{"compound": "adsorbate-free Ru (0001) facet", "system": "Cl atom (bonded to Ti, and to Ru of the surface; one of 2 alike) of intact adsorbed TiCl4, coverage 0.99 per nm²", "method": "r2SCAN+rVV10", "length of the Cl–Ti bond [Å]": 2.40, "Cl–Ru bond length to the surface [Å]": 2.51, "height along the surface normal, measured from the adsorbate-free slab's topmost heavy atom [Å]": 2.5}
{"compound": "bare anatase TiO2(101)", "system": "Cl atom (bonded to Ti of the surface) of the adsorbed product of the step MoO2Cl* → MoO2* + Cl* (earlier: MoO2Cl2 dissociates at its bond to Cl), coverage 0.86 per nm²", "method": "r2SCAN+rVV10", "remark": "the product may have lower forms", "Cl–Ti bond length to the surface [Å]": 2.24, "height along the surface normal, measured from the adsorbate-free slab's topmost heavy atom [Å]": 1.6}